DFT results

formula & symmetry & case & method & computed electronic band gap [eV] \\
\hline
PtAuCuIn & I-4m2 & (100) surface, 4.0 Å film & HSE06 & 0.00 \\
P2WO8 & P-3m1 & 2D sheet, 1 layer & optB86b-vdW & 1.72 \\
MgSc4AgZn2(11-20) & R-3m & 7.2 Å film & HSE06 & 0.00 \\
Ga2GeO5 & C2/c & - & r²SCAN+rVV10 & 3.31 \\